Simulation summary

PBEsol ΔSCF on HSE06 geometries gives a Ge atom (bonded to 1 Si at 2.43 Å and 2 Ge at 2.46 to 2.61 Å; 2.0 Å from the defect's centre; 4.9 Å into the Si0.5Ge0.5 from the interface) at a Si vacancy (charge -1; spin moment 1 μB; 3.5 Å into the Si0.5Ge0.5 from the interface) in a stack of pseudomorphic Si0.5Ge0.5 on Si(001) (remark: atoms' shifts narrowly missed their lab check; one small model of the interface; includes a move of the unpaired electrons, which photoemission may not show) a screening part of ΔBE(Ge 2p) vs. avg. BE inside defect-free Si0.5Ge0.5 of -0.28 eV.